At the LDA level, Mg2Sc2Co (space group I4/mmm, tetragonal) shows a DOS near E_F (about ±0.4 eV) of 0.639 states/eV per atom, a spin polarization P close to the Fermi level of -2.89 % and a largest on-site spin moment of 0.789 μB.

According to WC, ZrScRh10 (space group C2/m, monoclinic) (uniaxial strain ∥ [100]: -2.25%) has a DOS near E_F (about ±0.4 eV) of 1.146 states/eV per atom.

At the vdW-DF-C09 level, LiIrBi2O6 (space group R3, rhombohedral) shows a DOS near E_F (about ±0.4 eV) of 0.505 states/eV per atom.

At the HISS level, La3HfSc2Ga6 (space group Cmmm) shows a DOS near E_F (about ±0.4 eV) of 0.446 states/eV per atom.

According to r2SCAN+SOC, W3Ta8Mo (space group Immm, orthorhombic) (8 GPa) has a DOS near E_F (about ±0.4 eV) of 0.903 states/eV per atom.

At the PBEsol level, Mn4FeNi3 (space group Fmm2) (remark: doubtful) shows a DOS near E_F (about ±0.4 eV) of 1.360 states/eV per atom, a spin polarization P close to the Fermi level of 0.01 %, a polycrystalline shear modulus in the Voigt-Reuss-Hill approximation of 127.7 GPa, an isotropic Young's modulus in the Voigt–Reuss–Hill (VRH) scheme of 303.9 GPa, a highest Γ-point phonon frequency of the simulation cell of 333.1 cm-1 and a largest on-site spin moment of 0.792 μB.

According to PBEsol, HfSc3Ti4P4 (space group I4mm, tetragonal) has a DOS near E_F (about ±0.4 eV) of 0.718 states/eV per atom, a polycrystalline shear modulus in the Voigt-Reuss-Hill approximation of 84.54 GPa, an isotropic Young's modulus in the Voigt–Reuss–Hill (VRH) scheme of 211.3 GPa, a highest Γ-point phonon frequency of the simulation cell of 377.6 cm-1, an enthalpy of mixing ΔH_mix from the P4/nmm end members ScTiP and HfTiP of -2.688 meV per atom and a polycrystalline Poisson's ratio ν (Hill average) of 0.250.

At the MS-B86bl level, TaVCu6Zn4 (space group I4/mmm, tetragonal) (under +2.4% shear between [110] and [001]) shows a DOS near E_F (about ±0.4 eV) of 0.487 states/eV per atom.